DFT results

r²SCAN gives Ti5AlPb2 (I4/mcm, #140) a DOS(EF) (with SOC) of 0.79 per eV per atom.
r2SCAN+rVV10 predicts that Cs3CePu2S6 (C2/m, #12) has an enthalpy of formation of -2.0 eV atom⁻¹.
r²SCAN predicts that YMgPd6 (P4/mmm) has an ε′(633 nm) of 4.5 and an imaginary permittivity ε″ at 633 nm of 16.
r²SCAN gives Ba2PdCuAl4 (Amm2, #38) a colour parameter L* of 72, a colour parameter a* of 2, a CIELAB b* of 0.00 and a CIELAB chroma of 2.
r²SCAN predicts that NaClO2 (C2/c) has an electron m* at 4° relative to the a axis of 0.83 m0, a me*[010] of 1.0 m0 and an electron effective mass at 4° from the normal to the ab plane of 1.9 m0.
r²SCAN gives Ca3Ag3In (C2/m, #12) a ρλ figure of merit along the worst transport axis of 33.1 ×10⁻¹⁶ Ω m².
r2SCAN+rVV10 gives C6H4Cl2CuN2 (P21/c) a B0 of 15 GPa.
r²SCAN predicts that K2Cu2HfSe4 (C2/m, #12) has a me*[010] of 0.22 m0, an electron effective mass at 4° from the c axis of 0.75 m0 and an effective electron mass at 4° to the a* axis of 3.6 m0.